DFT results

[r2SCAN] InGaZnO₄ (amorphous, low density, 4.75 g/cm³), O atom (bonded to 2 Ga and 1 Zn; 3.13 Å from the defect) at an O vacancy (charge +2; the missing O was bonded to 2 In and 1 Ga; nearest metals Ga at 1.7 Å, In at 2.5 Å, In at 2.7 Å, Zn at 3.1 Å and In at 3.4 Å) (remark: not checked against measurements; a learned potential made the glass; without the cell's charged background, about 0.2 eV higher per unit of positive charge; with the core hole its sign may differ): ΔEB(O 1s, initial state) with respect to the pristine-film O average = 0.41 eV, O 1s BE shift (initial state only, same atom, defective minus pristine) = 0.27 eV
[r2SCAN] amorphous In-Ga mixed oxide with a molar In-to-Ga ratio of 1:1, O atom (bonded to 1 In and 2 Ga; 2.72 Å from the defect) at an O vacancy holding one H (charge +1; as H on metal; the missing O was bonded to 1 In and 2 Ga; nearest metals Ga at 1.8 Å, Ga at 2.2 Å, In at 2.5 Å, Ga at 2.8 Å and In at 3.6 Å) (remark: not checked against measurements; a learned potential made the glass; without the cell's charged background, about 0.2 eV higher per unit of positive charge; with the core hole its sign may differ): ΔEB(O 1s, initial state) with respect to the pristine-film O average = -0.40 eV, O 1s BE shift (initial state only, same atom, defective minus pristine) = 0.05 eV
[r2SCAN] amorphous InGaZnO_x (In/Ga/Zn molar ratio 2/1/1), O atom (bonded to 3 In and 1 Ga; 3.10 Å from the defect) at an O vacancy holding two H (charge +2; as one H on metal and a hydroxyl; the missing O was bonded to 3 In; nearest metals In at 1.9 Å, In at 2.1 Å, In at 2.3 Å, In at 3.1 Å and Ga at 3.3 Å) (remark: not checked against measurements; a learned potential made the glass; without the cell's charged background, about 0.2 eV higher per unit of positive charge; with the core hole its sign may differ): ΔEB(O 1s, initial state) with respect to the pristine-film O average = 0.24 eV, O 1s BE shift (initial state only, same atom, defective minus pristine) = 0.04 eV